Computed values

Calculations on HfRhGe (P-62m, no. 189) (biaxially strained by +2% in the (0001) plane) with SevenNet-0 (machine-learned potential) yield an E_strain of 5.577 meV atom⁻¹ and an average in-plane stress (tensile positive) of 2.563 GPa.
With GGA-PBEsol, we obtain for potassium tellurate(IV) (K2TeO3) (P-3, no. 147) (biaxially strained by -4.5% in the (0001) plane) an E_strain of 20.48 meV atom⁻¹ and an average in-plane stress (tensile positive) of -3.653 GPa.
Calculations on CoPdNi2 (C2/m) (-1% uniaxial strain along [100]) with PET-OMat-S (machine-learned potential) yield an E_strain of 0.977 meV atom⁻¹ and a σ_uniaxial (tensile > 0) of -2.619 GPa.
With PET-OMat-S+D3(BJ) (machine-learned potential), we obtain for CsRb3H4 (Pm-3m) (+1.5% uniaxial strain along [110]) an E_strain of 0.341 meV atom⁻¹ and a σ_uniaxial (tensile > 0) of 0.268 GPa.
With PET-OMat-S (machine-learned potential), we obtain for Cr3Si-type Nb3Sb (biaxially strained by +1% in the (111) plane) an E_strain of 2.114 meV atom⁻¹ and an average in-plane stress (tensile positive) of 1.835 GPa.
With r²SCAN, we obtain for L12 MnNi3 (Pm-3m) (+0.5% biaxial strain in the (111) plane) (remark: doubtful: it includes the strain energy of another functional's geometry) an E_strain of -2.988 meV atom⁻¹.
With PET-MAD-S 1.6 (machine-learned potential), we obtain for NaLi2CuTiSe4 (P-42m, no. 111) (biaxially strained by -3% in the (001) plane) an E_strain of 7.601 meV atom⁻¹ and an average in-plane stress (tensile positive) of -1.696 GPa.
With GGA-PBE, we obtain for Zn2InAl3O8 (Cm, no. 8) (biaxially strained by -4.5% in the (100) plane) an E_strain of 52.48 meV atom⁻¹ and an average in-plane stress (tensile positive) of -18.46 GPa.
With CHGNet 0.3.0+D3(BJ) (machine-learned potential), we obtain for BaSrTi2O6 (P4/mmm) (-1.5% biaxial strain in the (001) plane) an E_strain of 5.522 meV atom⁻¹ and an average in-plane stress (tensile positive) of -4.922 GPa.
With rev-vdW-DF2, we obtain for TaNbAsP (Imm2, no. 44) (+2.25% shear, axes [001] and [010]) an E_strain of 2.770 meV atom⁻¹ and a σ_shear of 2.362 GPa.
With MACE-MPA-0 (machine-learned potential), we obtain for Co2Ni5Al7 (P2/m, no. 10) (biaxially strained by -1.2% in the (010) plane) an E_strain of 2.028 meV atom⁻¹ and an average in-plane stress (tensile positive) of -2.218 GPa.
With PET-OMAD-S (machine-learned potential), we obtain for Hf2NbMoN4 (P-6m2, no. 187) (biaxially strained by +1% in the (0001) plane, cell otherwise fixed) an E_strain of 4.127 meV atom⁻¹ and an average in-plane stress (tensile positive) of 6.036 GPa.
With PET-OMat-S (machine-learned potential), we obtain for TiVO4 (I-4m2, no. 119) (biaxially strained by +3.6% in the (001) plane) an E_strain of 21.26 meV atom⁻¹ and an average in-plane stress (tensile positive) of 7.561 GPa.
With PET-OMAD-S+D3(BJ) (machine-learned potential), we obtain for magnesium monosulfide (MgS) (P63mc, no. 186) (biaxially strained by +1.2% in the (0001) plane) an E_strain of 1.707 meV atom⁻¹ and an average in-plane stress (tensile positive) of 1.022 GPa.
Calculations on magnesium silicon nitride (MgSiN2) (R3m, no. 160) (biaxially strained by +3% in the (0001) plane, cell otherwise fixed) with SevenNet-0 (machine-learned potential) yield an E_strain of 21.94 meV atom⁻¹ and an average in-plane stress (tensile positive) of 10.01 GPa.
With GGA-PBE, we obtain for WO3 (Pm-3m) (+1.6% biaxial strain in the (111) plane) an E_strain of 6.247 meV atom⁻¹ and an average in-plane stress (tensile positive) of 4.625 GPa.
With MACE-MPA-0 (machine-learned potential), we obtain for InGaSb2 (P3m1, no. 156) (under uniaxial strain of -1.2% in the [11-20] direction) an E_strain of 0.857 meV atom⁻¹ and a σ_uniaxial (tensile > 0) of -0.699 GPa.
With SevenNet-l3i5 (machine-learned potential), we obtain for 21R-carborundum (R3m, no. 160) (under uniaxial strain of +4.5% in the [1-100] direction) an E_strain of 21.41 meV atom⁻¹ and a σ_uniaxial (tensile > 0) of 14.80 GPa.
Calculations on Mg2CdZnO4 (P3m1, no. 156) (biaxially strained by +2.4% in the (11-20) plane) with GGA-PBE yield an E_strain of 7.706 meV atom⁻¹ and an average in-plane stress (tensile positive) of 4.068 GPa.
With MACE-MPA-0+D3(BJ) (machine-learned potential), we obtain for B2AsSb (P-4m2, no. 115) (biaxially strained by +2% in the (001) plane, cell otherwise fixed) an E_strain of 11.28 meV atom⁻¹ and an average in-plane stress (tensile positive) of 5.321 GPa.
Calculations on SnSiO4 (I-4, no. 82) (biaxially strained by +0.5% in the (110) plane) with GGA-PBEsol yield an E_strain of -0.010 meV atom⁻¹ and an average in-plane stress (tensile positive) of 0.192 GPa.
With WC, we obtain for ScAlN2 (P4/mmm, no. 123) (biaxially strained by -1% in the (001) plane) an E_strain of 3.093 meV atom⁻¹ and an average in-plane stress (tensile positive) of -4.904 GPa.
Calculations on Ru2RhPt (P3m1, no. 156) (uniaxial ε_[1-100] = -3.6%, ε⊥ = 0) with GGA-PBEsol yield an E_strain of 33.72 meV atom⁻¹ and a σ_uniaxial (tensile > 0) of -22.83 GPa.
Calculations on Mg2ZnO3 (P-3m1) (+2% biaxial strain in the (0001) plane) with PET-OMat-S (machine-learned potential) yield an E_strain of 8.225 meV atom⁻¹ and an average in-plane stress (tensile positive) of 6.513 GPa.